Simulation summary

NiY2Ge6 [Amm2, No. 38] | r2SCAN | ΔHf: -0.54 eV/atom
C42H30N2O2 [P-1] | r2SCAN+rVV10 shifted to the HSE06 gap | direct optical absorption onset E_onset at 1 μm⁻¹: 2.78 eV | computed absorption threshold measured from the band-gap energy: 0.13 eV | direct optical absorption onset E_onset at 10 μm⁻¹: 2.78 eV | α at 589 nm (direct transitions only): 0.00 per μm | ideal PCE at 0.5 μm absorber thickness (direct transitions only): 7.0 %
Ga4CO4 [Cmc2_1, No. 36] | r2SCAN | 11 component of the elastic stiffness tensor in Voigt notation: 270 GPa | 12 component of the elastic stiffness tensor in Voigt notation: 92.5 GPa | 13 component of the elastic stiffness tensor in Voigt notation: 98.9 GPa | 22 component of the elastic stiffness tensor in Voigt notation: 146 GPa | 23 component of the elastic stiffness tensor in Voigt notation: 83.1 GPa | 33 component of the elastic stiffness tensor in Voigt notation: 186 GPa
Hf2Fe2Al [Cmmm] | r2SCAN | ΔHf: -0.16 eV/atom
AuPtPd [C2/m, No. 12] | r2SCAN | average interband contribution to Im(ε) in the 800–2500 nm range: 71
Au4Mg2LaCa [R-3m, No. 166] | r2SCAN | reflectance at a wavelength of 450 nm: 54 % | reflectance at a wavelength of 550 nm: 59 % | reflectance at a wavelength of 633 nm: 63 % | reflectance at a wavelength of 650 nm: 64 %
TlWAsO6 [Ima2] | r2SCAN | occupation n_6s per Tl atom: 1.9 | band center ε_6s − E_VBM of occupied Tl states: -2.19 eV | occupation n_6p per Tl atom: 0.4 | band center ε_6p − E_VBM of occupied Tl states: -2.68 eV | occupation n_5d per W atom: 3.1 | band center ε_5d − E_VBM of occupied W states: -4.48 eV
NbBeCaN3 [P2_1/m, No. 11] | HSE06 | computed smallest direct band-gap energy Eg,dir: 1.74 eV | computed band-gap energy (incl. SOC): 1.74 eV
In2CuCa8 [C2/m, No. 12] | r2SCAN | incompressibility: 26 GPa
Ni12ZrB6 [R-3m, No. 166] | r2SCAN (remark: metallic, and in good metals electrons carry most of the heat) | ratio of bulk modulus to shear modulus: 2.47 | longitudinal sound velocity vL: 6.79 km/s | speed of sound (transverse waves): 3.48 km/s | average acoustic velocity: 3.90 km/s | characteristic Debye temperature Θ: 546 K | κph,min: 1.7 W m⁻¹ K⁻¹
Zn2PdSr [R3m, No. 160] | r2SCAN | mean Bader atomic volume of strontium: 21.9 Å³ | mean Bader atomic volume of palladium: 27.0 Å³ | mean Bader atomic volume of zinc: 20.7 Å³
PuZn2CsBr8 [R-3, No. 148] | r2SCAN+rVV10 | net magnetic moment μ: 0.42 μB/atom
Ru2FeTa3 [Cmmm, No. 65] | r2SCAN | atomic volume: 15.3 Å^3/atom
AlRu4Ti3 [Pmmm, No. 47] | r2SCAN | real permittivity ε′ at 633 nm: 22 | imaginary part of the dielectric constant at a wavelength of 633 nm: 32
Sr13Ba3 [Amm2, No. 38] | r2SCAN | 11 component of the elastic stiffness tensor in Voigt notation: 12.9 GPa | 12 component of the elastic stiffness tensor in Voigt notation: 9.7 GPa | 13 component of the elastic stiffness tensor in Voigt notation: 9.1 GPa | 22 component of the elastic stiffness tensor in Voigt notation: 23.1 GPa | 23 component of the elastic stiffness tensor in Voigt notation: 0.0 GPa | 33 component of the elastic stiffness tensor in Voigt notation: 23.8 GPa
AgSc2YN [P4/mmm, No. 123] | r2SCAN | saturation magnetization: 0.12 T | spin polarization of the density of states at the Fermi level: 23 %